Computed values

The band of the Si-O stretch of O bonded to Hf and Si (mixed with the antisymmetric Hf-O stretch of O bonded to Hf and Si; the lower in wavenumber of 2 such; one mode per cell) at the reacting site before the step (O)2HfCl2* + H2O → (O)2HfCl(OH)* + HCl (earlier: HfCl4 binds at O-H and loses Cl as HCl, then the grafted group loses Cl as HCl to another O-H) on amorphous SiO<sub>2</sub> with 4.1 OH/nm² (cell covering 1.5 square nanometres) was studied in PBEsol (remark: such values missed their lab check in r2SCAN+rVV10; one small patch, and a learned potential made the glass), where its harmonic vibrational wavenumber ν̃ equals 994 1/cm.